We ran HSE06 at r²SCAN's lattice on Li substituting for Ga in wurtzite GaN (P6₃mc) (trigonal C_3v center, charge q = -2) and found that its interatomic distance d_Li–N from the defect Li, averaged over 4 adjacent N atoms is 2.035 Å.